formula; space group; case; method; remark; result
La interstitial in a-SnO2; -; Fermi energy at midgap; PBEsol on r²SCAN geometries; "not checked against measurements; a learned potential made the glass"; lowest-energy charge state 3 e
Sn interstitial in a-SiOCN with 11% H; -; Fermi energy at midgap; r²SCAN+rVV10 on r²SCAN geometries; "not checked against measurements; the glass is a bond-switching model; no lower charge was tried"; lowest-energy charge state 0.00 e
Mo interstitial in a-Al3O3N; -; Fermi energy at midgap; DD-PBE0 on r²SCAN geometries; "not checked against measurements; a learned potential made the glass; a higher charge may be more stable"; lowest-energy charge state 2 e
GaN; P63mc; Be on Ga's site at the perfect basal screw dislocation, Burgers vector 1/3⟨11-20⟩, line along ⟨11-20⟩, core structure: shuffle set, in the middle of a six-membered ring, one defect per 12.7 Å of line; HSE06 on r²SCAN geometries; not checked against measurements; "thermodynamically stable defect charge state at the core, midgap Fermi level -1 e; ground-state charge of the defect in bulk material away from the dislocation, EF at the middle of the band gap -1 e; charge transition level ε(0/-1) at the dislocation core, relative to the bulk VBM 1.11 eV; bulk defect level (0/-1) above Ev 0.35 eV"
CSi; P6_3mc, no. 186; W_Si at the C-core 30° Shockley partial in the basal plane, 4H polytype, Burgers vector 1/3⟨1-100⟩, line along ⟨11-20⟩, glide plane (0001), core structure: glide set, with its core atoms paired along the line, one defect per 12.3 Å of line; HSE06 on r²SCAN geometries; not checked against measurements; "thermodynamically stable defect charge state at the core, midgap Fermi level 0.00 e; ground-state charge of the defect in bulk material away from the dislocation, EF at the middle of the band gap 1 e; charge transition level ε(+2/+1) at the dislocation core, relative to the bulk VBM 0.54 eV; charge transition level ε(+1/0) at the dislocation core, relative to the bulk VBM 1.38 eV; charge transition level ε(0/-1) at the dislocation core, relative to the bulk VBM 2.03 eV; bulk defect level (+2/+1) above Ev 1.03 eV"
an extra Y atom in hydrogenated amorphous silicon, with 10% H; -; Fermi level at mid-gap; r²SCAN+rVV10 on r²SCAN geometries; "not checked against measurements; a learned potential made the glass"; lowest-energy charge state 1 e
Ir interstitial in a-Zn2SiO4; -; Fermi energy at midgap; HSE06 on r²SCAN geometries; "not checked against measurements; a learned potential made the glass"; lowest-energy charge state 2 e
extra Sr atom in porous organosilicate glass (SiCOH) with two methyl groups to three Si; -; Fermi energy at midgap; HSE06 on r²SCAN geometries; "not checked against measurements; the glass is a bond-switching model"; lowest-energy charge state 2 e
In interstitial in a-Ta3N5; -; Fermi energy at midgap; HSE06 on r²SCAN geometries; "not checked against measurements; a learned potential made the glass"; lowest-energy charge state 3 e
extra Ti atom in porous organosilicate glass (SiCOH) with two methyl groups to three Si; -; Fermi energy at midgap; r²SCAN+rVV10 on r²SCAN geometries; "not checked against measurements; the glass is a bond-switching model; a higher charge may be more stable"; lowest-energy charge state 1 e
interstitial Rh atom in amorphous SiOC with 9% C and no H; -; Fermi energy at midgap; DD-PBE0 on r²SCAN geometries; "not checked against measurements; the glass is a bond-switching model; this method may prefer other sites"; lowest-energy charge state 0.00 e
extra Ag atom in amorphous sp²-bonded BN; -; Fermi energy at midgap; DD-PBE0 on r²SCAN geometries; "not checked against measurements; the glass is a bond-switching model; the cell was lower at charge 0, which isn't counted"; lowest-energy charge state 1 e
one excess Cr atom in hydrogenated a-SiN at 20 at.% H; -; Fermi energy at midgap; r²SCAN; "not checked against measurements; the glass is a bond-switching model; no lower charge was tried; the guest binds to a flaw of the glass in some cells"; lowest-energy charge state 0.00 e
ZnS; F-43m; interstitial Ag at the Zn core of the 30° Shockley partial, Burgers vector 1/6⟨112⟩, line along ⟨110⟩, glide plane (111), core structure: glide set, unreconstructed, one defect per 15.2 Å of line; HSE06 on r²SCAN geometries; not checked against measurements; "thermodynamically stable defect charge state at the core, midgap Fermi level 1 e; ground-state charge of the defect in bulk material away from the dislocation, EF at the middle of the band gap 1 e; bulk defect level (+1/-1) above Ev 3.23 eV"
an extra Ga atom in amorphous SiO2 with one OH group to six Si; -; Fermi level at mid-gap; DD-PBE0 on r²SCAN geometries; "not checked against measurements; the glass is a bond-switching model"; lowest-energy charge state 1 e
Si; Fd-3m; interstitial K at the Frank partial of vacancy type, Burgers vector 1/3⟨111⟩, line along ⟨110⟩, fault plane (111), core structure: 5/7 ring, with every atom fourfold, one defect per 15.4 Å of line; HSE06 on r²SCAN geometries; not checked against measurements; "thermodynamically stable defect charge state at the core, midgap Fermi level 1 e; ground-state charge of the defect in bulk material away from the dislocation, EF at the middle of the band gap 1 e; bulk defect level (+1/-1) above Ev 0.87 eV"